Calculated properties

1. Zr2CoSb in P21/m: PBEsol (remark: without LO-TO splitting) highest phonon wavenumber at q = 0 (without LO–TO splitting) 231 cm^-1
2. Sn2WSe4Te2 in P3m1, no. 156: LAK (remark: doubtful: it includes the strain energy of another functional's geometry) formation energy from the elements 0.01 eV per atom